DFT results

the reaction Ru(tmm)(CO)3* → Ru(CH2C(CH)CH2)(CO)3* + H* on Ru(10-11) (tmm: trimethylenemethane) was studied in optB88-vdW//rev-vdW-DF2 (remark: this method puts whole depositions too far uphill), where its energy change of the surface reaction, each species adsorbed on its own equals -0.74 eV.